At the B3LYP-D4/C-PCM level, the second transition state in the aqueous cleavage of the Ge-Ge bond of GeH(GeH3)2-GeH3 (a cluster model of germanium) by HF2⁻ with NH4⁺ (3 further explicit waters, etchant at 1 mol/L, its parts already together, direct path with no adduct; at this point: H transfer) (remark: the vibrations don't confirm a saddle) shows a length of the Ge–Ge bond to the leaving group of 3.721 Å and an imag. freq. (abs. value) of 29 1/cm.
At the optB86b-vdW on r²SCAN geometries level, Mg migration by the vacancy mechanism in RhSi [Pnma] (on Si's site, paired with a vacancy of Si, axes b < a < c) (remark: the same calculation in r2SCAN missed its lab check) shows an activation energy of diffusion at a fixed vacancy concentration of 0.75 eV.
According to HSE06, vanadium on the Al site in rhombohedral lanthanum aluminium oxide [R-3c] (total spin moment of 2 μB in the 0 charge state and 3 μB in the -1 charge state) has a (0/-) thermodynamic transition level above the valence band edge of 4.31 eV and a (0/-) thermodynamic transition level below the conduction band edge of 1.16 eV.
According to PBEsol on rescaled r²SCAN geometries, O in an interstitial position (O_i) in N6 Ta5 [P63/mcm] (H2O/H2 atmosphere at 1 bar per gas, in the absence of compound formation) (remark: not checked against measurements; the real crystal is probably full of vacancies, unlike this ideal one) has a log10 of the oxygen solubility (atoms per host atom) at 100 °C of -48.2, a log10 of the oxygen solubility (atoms per host atom) at 400 °C of -27.9 and a log10 of the oxygen solubility (atoms per host atom) at 800 °C of -18.3.